Simulation summary

amorphous SiO2 with 4.1 OH per nm², RuO4 adsorbed on a full inhibitor layer of 1,2,4-triazole (bound by triazole + OH* → C2H2N3* + H2O; 3.4 per nm²), 1.45 nm² cell; HSE06-D3(BJ)//r²SCAN+rVV10 (remark: not checked against measurements; one patch of a glass that a learned potential made; the slab has a lower form); molecular ΔE_ads (negative for binding): -0.51 eV
amorphous Ga-Zn oxide (Ga:Zn = 2:1), Ga atom (neighbours O at 1.82, 1.87, 1.88 and 2.26 Å; H at 1.79 Å; nearest metal Zn at 2.90 Å; 1.76 Å from the defect) at an O vacancy holding one H (charge +1; as H on metal; the missing O was bonded to 3 Ga; nearest metals Ga at 1.8 Å, Ga at 2.0 Å, Ga at 2.3 Å, Zn at 3.2 Å and Ga at 3.3 Å); DFT-r2SCAN (remark: such values missed their lab check; a learned potential made the glass; the sign means little, as η is near 1); quadrupole interaction constant C_Q of the ⁷¹Ga nucleus: -17.1 MHz; η (EFG): 0.99
gaseous tBu-dad, name: 1,4-di-tert-butyl-1,4-diazabutadiene; r²SCAN-D4//ωB97X-D3(BJ) (remark: this method's mean absolute error is over its lab check's limit); vertical ionization energy: 8.45 eV; electron affinity E(optimized neutral) − E(optimized anion): 0.42 eV
polar orthorhombic (Pca21) HfO2 with La on 6.25% of the cation sites and compensating vacancies on 1.56% of the O sites, (111) film at -1% biaxial strain, one quasi-random Hf30La2O63 cell, single domain, axis 1 the long one and 3 along the polarization as counted from fluorite; DFT-r2SCAN (remark: not checked against measurements); e33 piezoelectric coefficient: -1.41 C m⁻²; e31 piezoelectric coefficient: -1.60 C m⁻²; e32 piezoelectric coefficient: -1.54 C m⁻²; e15 piezoelectric coefficient: -0.41 C m⁻²; e24 piezoelectric coefficient: 0.58 C m⁻²
bare W(110) against amorphous Si3N4 having 4.3 NH2 and 4.3 NH sites per nm², initial uptake of Si2Cl6 after the inhibitor aniline (100 Pa; a layer with a one-molecule gap in each cell wherever it stays), precursor at 10 Pa; transition-state theory on r²SCAN+rVV10 (no better than guessing on published processes) (remark: this method missed its lab check on sticking probabilities; first steps on ideal surfaces, not a film's selectivity; one patch of a glass that a learned potential made; the slab has a lower form; this approach missed its lab check on selectivity; uptake on W(110) may be too high); log10 of the W(110)/Si3N4 uptake rate ratio at 250 °C: 1.7; log10 of the W(110)/Si3N4 uptake rate ratio at 400 °C: 2.7; log10 of the W(110)/Si3N4 uptake rate ratio at 550 °C: 3.4
amorphous HfO2 with 6.7 OH per nm², reaction O-H* + Hf(NMe2)4 → O-Hf(NMe2)3* + HNMe2 (Hf(NMe2)4 = tetrakis(dimethylamido)hafnium) at a full inhibitor layer of trimethoxy(phenyl)silane (bound by SiPh(OMe)3 + H* → SiC8H11O2* + CH4O; 2.5 per nm²), less one molecule per cell,, 1.19 nm² cell; optB88-vdW//r²SCAN+rVV10 (remark: not checked against measurements; a surface atom is drawn up, over an unknown barrier; one patch of a glass that a learned potential made; the reference layer relaxed to a lower form); adsorbed-product state energy with respect to the isolated reactants: -1.25 eV; net reaction energy with reactants and products at infinite separation: -0.97 eV
wurtzite AlN, Cd at the Al position (Cd_Al), charge -1, no free-carrier scattering, 1e20 defects/cm³; HSE06 (partly with r²SCAN force constants) + T-matrix and Boltzmann transport (remark: the same calculation in r2SCAN missed its lab check on dopants that give free carriers; from a small supercell, whose images affect the defect strongly); average phonon-defect relaxation rate 1/τ at 2 THz, mass mismatch only: 1.6 ns⁻¹; average phonon-defect relaxation rate 1/τ at 3 THz, mass mismatch only: 14 ns⁻¹; average phonon-defect relaxation rate 1/τ at 4 THz, mass mismatch only: 120 ns⁻¹; average phonon-defect relaxation rate 1/τ at 6 THz, mass mismatch only: 150 ns⁻¹; average phonon-defect relaxation rate 1/τ at 8 THz, mass mismatch only: 60 ns⁻¹; average phonon-defect relaxation rate 1/τ at 12 THz, mass mismatch only: 68 ns⁻¹
wurtzite GaN [P63mc], Ga-on-N antisite defect (Ga_N), net spin 2 μB at charge 0 and 1 μB at charge -1; DFT-HSE06 (remark: such barriers missed their lab check, and real ones can be far lower); activation barrier for capture of an electron at charge 0, Marcus model: 0.00 eV; E_b (Marcus), hole capture, q = -1: 2.09 eV
gas-phase reaction MoOCl4 + B(OH)(OSiH3)2 → MoO(OB(OSiH3)2)Cl3 + HCl, second reactant: a molecular model of boron's hydroxyl; surface modeled: silica; PW6B95-D3(BJ)//ωB97X-D3(BJ) (remark: not checked against measurements); activation enthalpy at 298 K relative to the separated reactants on the singlet surface: 28.2 kJ/mol
diffusion of the pair of substitutional Ge and a vacancy on Si sites in bulk diamond-cubic Si, charge 0; DFT-HSE06 (remark: not checked against measurements); migration barrier E_m: 0.61 eV
aqueous cleavage of the Si-Si bond of Si(BH3⁻)(SiH3)(OH)-SiH3 (a cluster model of silicon with boron) by water, 3 further explicit waters, in pure water, direct path with no adduct; ωB97M-V/SMD//B3LYP-D4 (remark: this method missed its lab check); activation free energy at 25 °C (largest rise from the reactants or any earlier minimum): 110.2 kJ/mol; log10 of the reaction rate per bond in 1/s from the Eyring equation for pure water at 25 °C: -6.5
RuF5 on CsCl-type RuSi(110) terminated by both Ru and Si; rev-vdW-DF2 (remark: some starts fell apart, so it may be short-lived); ΔZPE_ads: -0.03 eV; q_ads (Bader): -2.70 e; work function change upon adsorption at one adsorbate per 0.97 nm²: 1.22 eV; largest harmonic frequency of the adsorbed species: 590 cm^-1
the gas-phase dissociative ionization e⁻ + GaMe2(vinyl) → GaMe(vinyl) + CH3⁺ + 2 e⁻; B2GP-PLYP-D3(BJ)//ωB97X-D3(BJ) (remark: not checked against measurements); thermodynamic threshold energy at 0 K: 12.99 eV
InGaZnO4 (R3m) containing 3.1×10²¹ cm⁻³ of Ti_Zn defects (25% of Zn sites), crystal with Ga and Zn in separate layers, periodic array of neutral dopants, at the undoped r2SCAN lattice, no spin-orbit coupling; LAK on r²SCAN geometries (remark: not checked against measurements; dopant states pin the Fermi level, so the carrier count is an estimate; the valence band edge is ill-defined); mean energy of the lowest majority-spin Ti d level in the conduction band (above the valence band edge): 3.77 eV; bottom of the lowest majority-spin Ti d level in the conduction band (above the valence band edge): 3.60 eV; top of the lowest majority-spin Ti d level in the conduction band (above the valence band edge): 3.93 eV; electron occupancy of the lowest spin-up (majority) Ti d level in the conduction band: 55 %; share on Ti of the lowest majority-spin Ti d level in the conduction band: 83 %
five-coordinate site of α-AlF3(01-12), reaction Al* + pyridine(g) → Al(py)* (py = pyridine) at a top Al atom (originally bonded to 5 F), 1.92 nm² cell; RPBE//r²SCAN+rVV10 (remark: not checked against measurements); energy change on ligand uptake: -1.04 eV
Cu(C3H6NO2)(H2O)4⁺ (aq), octahedral, doublet, ligand bound by 1 amine N and 1 carboxyl O; ligand, in any protonation state: β-alaninate; ωB97M-V/SMD//B3LYP-D4 with no outer waters; orbital energy of the HOMO: -9.976 eV; orbital energy of the possibly diffuse LUMO: -0.423 eV; ΔG_solv (implicit solvent): -386.4 kJ/mol; dipole moment in the center-of-mass frame: 15.29 D
molybdenite (MoS2) [P63/mmc], K at the Mo position (K_Mo), with the pure elements as reservoirs; r²SCAN+rVV10 with HSE06 band edges (remark: not converged with the cell's size; a lower state may be missing; not checked against measurements); formation energy (E_F = E_g/2): 6.97 eV; stable charge state q at midgap E_F: -2 e
Si3N4 (amorphous), reaction Si-N + H2S → Si-SH + H-N of one molecule with one Si-N bond, mean over 3 typical bonds; r²SCAN on r²SCAN+rVV10 geometries (remark: the same calculation in r2SCAN+rVV10 missed its lab check on reaction energies; a learned potential made the glass; many such bonds gave no path; at some sites the attacked bond doesn't fully break); reaction energy relative to the gas-phase molecule and the pristine glass (negative = exothermic): 3.41 eV
dissociation of adsorbed WO2Cl2 into adsorbed WOCl2 and O on W(110); optB88-vdW//rev-vdW-DF2 (remark: the same calculation in rev-vdW-DF2 missed its lab check; a pose with a barely broken bond is lower; the saddle has no imaginary mode on a rigid slab; it probably has a faster way to split; further bonds break past the saddle); reaction barrier measured from the adsorbed reactant: 0.29 eV
Σ65 (740)[001] symmetric tilt grain boundary in fcc Ir; PBEsol + SOC + Landauer transport (remark: the same calculation in r2SCAN missed its lab check); RA: 0.571 fΩ m²; mean electron reflectance: 52.7 %; G/A (Landauer): 0.9223 ×10¹⁵ S/m²
gas-phase dissociative ionization e⁻ + CH2=C=O → CO⁺ + CH2 + 2 e⁻, parent molecule: ketene; B2GP-PLYP-D3(BJ)//ωB97X-D3(BJ) (remark: this method's mean absolute error is over its lab check's limit); thermodynamic threshold energy at 0 K: 17.41 eV
amorphous InGaZnO4 cooled from the melt at 270 K/ps, defect-free, quenched sample 5; HSE06 ΔSCF on r²SCAN geometries (remark: such values missed their lab check; a learned potential made the glass); change in the average core-level separation E_b(O 1s) − E_b(In 3d) compared with the In2O3 crystal: 0.03 eV; Δ[E_B(O 1s) − E_B(Ga 2p)] (mean binding energies, relative to crystalline β-Ga2O3): -0.35 eV; change in the average core-level separation E_b(O 1s) − E_b(Zn 2p) compared with the ZnO crystal: -0.28 eV
Ta(110) (clean surface), ordered monolayer of the thiol C6H6S (R-SH → RS* + ½ H2, R = phenyl), 5.21 molecules per nm², 2 per cell; rev-vdW-DF2 (remark: this kind of calculation missed its lab check); SAM thickness (uncoated surface's top atom to molecules' top atom, H atoms excluded): 6.2 angstrom
process e⁻ + ZrCl3(NH2) → ZrCl3⁻ + NH2 (DEA, gas phase); CCSD(T)//ωB97X-D3(BJ) (remark: not checked against measurements; a ground state's spin is unsure); thermodynamic threshold energy at 0 K: 2.82 eV
Al segregated at the Σ5 (310)[001] symmetric tilt grain boundary in fcc Rh, substituting for Rh 0.6 Å from the boundary plane, one solute atom per 0.91 nm²; DFT-r2SCAN (remark: this method missed its lab check); E_seg vs. substitutional solute in bulk Rh (E_seg < 0: segregation favored): -0.03 eV
Al7BN8 [Cm], interstitial O, an ordered alloy; r²SCAN with HSE06 band edges (remark: a lower state may be missing); lowest stable charge state: -2 e
a layer of atomic O on the Ni/Si-terminated NiSi(111) surface, axes b < a < c, 10.4 O atoms/nm²; rev-vdW-DF2 (remark: this method missed its lab check on pure metals; the layer reconstructs the surface, and other reconstructions may be lower); mean adsorption energy per O atom (O taken from gaseous H2O minus H2, negative if exothermic): -1.22 eV
zinc-blende InP [F-43m], vacancy of In, charge 0, spin 1/2, about Cs symmetry, nucleus: In with 3 P at 2.59 to 2.70 Å and 1 In at 3.09 Å, 3.65 Å from the atom with the most spin, mean of 2 alike; PBEsol on HSE06 geometries (remark: a lower, rearranged state exists; the state is in doubt); local spin population from Voronoi analysis: 0.059 electrons
amorphous In-Ga mixed oxide with a molar In-to-Ga ratio of 1:2, Ga atom (bonded to 5 O; 3.62 Å from the defect) at interstitial H (charge +1; as a hydroxyl; nearest metals Ga at 2.5 Å, Ga at 2.5 Å, Ga at 2.7 Å, Ga at 3.3 Å and Ga at 3.5 Å); LAK on r²SCAN geometries (remark: such values missed their lab check; a learned potential made the glass); quadrupole interaction constant C_Q of the ⁷¹Ga nucleus: -16.4 MHz
+2 charged peroxide defect (self-trapped holes) in amorphous indium gallium zinc oxide (In:Ga:Zn = 3:1:2), on atoms within a few Å of an O site at the top of the valence band, originally bonded to Ga at 1.97 Å, Zn at 1.97 Å, Zn at 2.01 Å, Zn at 2.03 Å; DFT-HSE06 (remark: a learned potential made the glass; not checked against measurements, and a related check on crystals missed; one site in one model); (0/+2) transition level below the conduction band: 1.35 eV; (0/+2) transition level above the valence band: 0.86 eV
H-terminated Si(001)-(2×1), reaction Cl(g) + H* → HCl(g) (abstraction by a radical) at a surface Ge atom next to Si, 2.36 nm² cell; rev-vdW-DF2//r²SCAN+rVV10 (remark: r2SCAN+rVV10 missed its lab check on barriers; no saddle was found); overall reaction barrier, maximum energy rise from any state to a subsequent state, including product desorption: 0.22 eV
β-Ga2O3 [C2/m], F interstitial defect (F_i); DFT-r2SCAN; nearest-neighbour F–Ga distance, charge state -1: 1.97 angstrom